Calculated properties

* OH adsorbed on Ir(111) precovered with 7.8 CO per nm², 1.03 nm² cell: r²SCAN+rVV10//rev-vdW-DF2 (remark: the same calculation in rev-vdW-DF2 missed its lab check on clean surfaces) formation energy (against H2O(g) and H2(g)) 0.34 eV, change in adsorption energy from the clean surface (positive if weaker) 0.24 eV
* monatomic hydrogen adsorbed on the (110) facet of RhAl terminated by both Al and Rh after uptake of 3.0 chlorine adatoms per square nanometer, in-plane cell area 1.01 nm²: r²SCAN+rVV10//rev-vdW-DF2 (remark: the same calculation in rev-vdW-DF2 missed its lab check on clean surfaces) formation energy (against H2(g)) -0.68 eV, change in adsorption energy from the clean surface (positive if weaker) -0.08 eV
* an interstitial N2 molecule in amorphous In-Zn oxide (In:Zn = 1:5), at a site beside a void where it rests at charge 0 as an N2 molecule, with N bonded to no metal, and N bonded to Zn at 2.23 Å, Fermi level at the conduction band minimum, against N2 gas: DFT (r2SCAN) (remark: a learned potential made the glass; not checked against measurements; without dispersion; one site in one model; includes a lasting rearrangement of the glass) formation energy (charge 0) 0.86 eV
* substitutional C on the Si site near the SiO₂/4H-SiC(112̄0) interface, 3.8 Å into the 4H-SiC from interface 1, at a site bonded to 4 C, Fermi level at the VBM of 4H-SiC, against graphite and Si: HISS (remark: one site in one model; not checked against measurements) formation energy (charge 0) 4.21 eV
* Zr(cyclo[C(CH3)CHCCHCH])(MeCp) adsorbed on Al-terminated D023-ZrAl3(110): optB88-vdW//rev-vdW-DF2 (remark: the same calculation in rev-vdW-DF2 missed its lab check; an adsorbate's ring lies on the surface, and has nearly left its metal) formation energy (against Zr(s), CH4(g) and H2(g)) 9.42 eV
* interstitially incorporated O₂ molecule in amorphous gallium-zinc oxide (Ga:Zn molar ratio of 5:1), relative to O₂ gas with E_F at the conduction band minimum, for a void-adjacent site whose q = 0 configuration is triplet O₂ with neither O metal-bound: DD-PBE0 (remark: a learned potential made the glass; not checked against measurements, and a related check on crystals missed; without dispersion; one site in one model) formation energy (charge 0) 1.18 eV, formation energy (charge -1) -0.58 eV, formation energy (charge -2) -1.97 eV
* CH₃CHOH adsorbed on the Mo(110) surface with 2.3 preadsorbed EtCp ligands per nm², in-plane cell area 1.75 nm²: RPBE//rev-vdW-DF2 (remark: the same calculation in rev-vdW-DF2 missed its lab check on clean surfaces) formation energy (against CH4(g), H2O(g) and H2(g)) 2.61 eV
* CH₃CH(CH₃)NC(CH₂)NCH(CH₃)CH₃ on η2-CuAl(001), Al/Cu termination, axes chosen so that b < c < a: r²SCAN+rVV10//rev-vdW-DF2 (remark: the same calculation in rev-vdW-DF2 missed its lab check) formation energy (against CH4(g), NH3(g) and H2(g)) 5.89 eV
* interstitial O near the interface of Al2O3 on cation-terminated In0.5Ga0.5As(001), 3.0 Å into the In0.5Ga0.5As from interface 2, the lower cation-terminated (001) face of In0.5Ga0.5As against Al2O3, bonded to 1 As + 1 Ga at charge 0, bonded to 2 Al + 1 Ga at charge -2, Fermi level at the VBM of In0.5Ga0.5As, against O2 molecules: DFT (r2SCAN) (remark: one site in one model; its depth differs with its charge; not checked against measurements) formation energy (charge -2) -0.29 eV
* missing O atom near the interface of SiO₂ on a relaxed Si₀.₂₅Ge₀.₇₅(001) substrate, interface 1, 3.1 Å into a-SiO₂, site CN = 2 (Si), ε_F at VBM of Si₀.₂₅Ge₀.₇₅, μ set by the O₂ molecule: HISS (remark: one site in one model; not converged with the cell's size; not checked against measurements) formation energy (charge +2) 9.23 eV, formation energy (charge +1) 8.62 eV
* a-InGaZnO₄:O_i, at a site where it rests at charge 0 as a peroxide ion, with O bonded to Ga at 1.85 Å, In at 2.28 Å, In at 2.29 Å, and O bonded to Zn at 1.96 Å, In at 2.22 Å, Fermi level at the conduction band minimum, against ½O2: HSE06 (relaxed in HSE06) (remark: a learned potential made the glass; not checked against measurements, and a related check on crystals missed; one site in one model; a lower form exists) formation energy (charge -2) -0.81 eV
* CH₂N(CH₂)CH₂CH₂N adsorbate on the Co/Si-terminated CoSi₂(110) facet: optB88-vdW//rev-vdW-DF2 (remark: the same calculation in rev-vdW-DF2 missed its lab check) formation energy (against CH4(g), NH3(g) and H2(g)) 3.20 eV
* copper interstitial close to the amorphous Al₂O₃/amorphous InGaZn₄O₇ interface, 1.8 Å into the amorphous Al2O3 from interface 1, bonded to 4 O at charge +3, bonded to 4 O at charge +1, Fermi level at the VBM of amorphous InGaZn4O7, against fcc Cu: DFT (r2SCAN) (remark: one site in one model; not checked against measurements) formation energy (charge +1) -0.11 eV
* cyclo-CH(SiH)CHCHCHCH adsorbed on the Si/Ti-terminated Ti₅Si₃(0001) surface: optB88-vdW//rev-vdW-DF2 (remark: the same calculation in rev-vdW-DF2 missed its lab check; the program warned about an electronic state; some starts fell apart, so it may be short-lived) formation energy (against SiH4(g), CH4(g) and H2(g)) 4.15 eV
* Al-terminated RuAl(100) with 16.7 H per nm² preadsorbed plus a further adsorbed H atom, in-plane cell area 1.07 nm²: rev-vdW-DF2 (remark: this method missed its lab check on clean surfaces; the layer rearranges into a higher form than its reference, and a lower one may exist) formation energy (against H2(g)) -0.27 eV, change in adsorption energy from the clean surface (positive if weaker) -0.07 eV
* CHOH on Al-terminated Ni₂Al₃(101̄1): optB88-vdW//rev-vdW-DF2 (remark: the same calculation in rev-vdW-DF2 missed its lab check) formation energy (against CH4(g), H2O(g) and H2(g)) 0.90 eV